DFT results

With PET-MAD-S 1.6 (machine-learned potential), we obtain for YGaH6 in R-3m (remark: without LO-TO splitting) a maximum zone-center phonon frequency (no LO-TO splitting) of 1632 1/cm.
Calculations on S3 Se2 Te1 Zr3 in P3m1, trigonal (-2.4% biaxial strain in the (0001) plane) with r2SCAN+D3(BJ) (remark: without LO-TO splitting) yield a maximum zone-center phonon frequency (no LO-TO splitting) of 350 1/cm.
Calculations on Mg5ZnSe2Te4 in P3m1 with r²SCAN (remark: without LO-TO splitting) yield a maximum zone-center phonon frequency (no LO-TO splitting) of 321 1/cm.
With GGA-PBEsol, we obtain for Rb2ZnGeSe4 in I-42m (-2% biaxial strain in the (100) plane) (remark: without LO-TO splitting) a maximum zone-center phonon frequency (no LO-TO splitting) of 282 1/cm.
With PET-OMat-S (machine-learned potential), we obtain for C1 V3 in Cmcm, orthorhombic (remark: without LO-TO splitting) a maximum zone-center phonon frequency (no LO-TO splitting) of 574 1/cm.
With r²SCAN, we obtain for BaAg2HfSe3S in P1 (remark: without LO-TO splitting) a maximum zone-center phonon frequency (no LO-TO splitting) of 351 1/cm.
Calculations on Pd3 Pt1 Sr2 in R3̄m, rhombohedral (-0.8% biaxial strain in the (10-10) plane) with r²SCAN (remark: without LO-TO splitting) yield a maximum zone-center phonon frequency (no LO-TO splitting) of 215 1/cm.
With GGA-PBEsol, we obtain for Mo1 Ni1 Pt2 in P4/mmm, tetragonal (remark: without LO-TO splitting) a maximum zone-center phonon frequency (no LO-TO splitting) of 192 1/cm.
With rVV10, we obtain for Bi1 I2 P1 Te2 in Pm, monoclinic (remark: without LO-TO splitting) a maximum zone-center phonon frequency (no LO-TO splitting) of 257 1/cm.
With SevenNet-l3i5 (machine-learned potential), we obtain for O2 Pt1 Rb2 in Immm, orthorhombic (remark: without LO-TO splitting) a maximum zone-center phonon frequency (no LO-TO splitting) of 421 1/cm.
With SevenNet-l3i5 (machine-learned potential), we obtain for Ta2VCN2 in Ama2 (remark: without LO-TO splitting) a maximum zone-center phonon frequency (no LO-TO splitting) of 796 1/cm.
Calculations on Sn1 V2 in I4/mmm, tetragonal (at 3 GPa) with HSE (remark: without LO-TO splitting) yield a maximum zone-center phonon frequency (no LO-TO splitting) of 275 1/cm.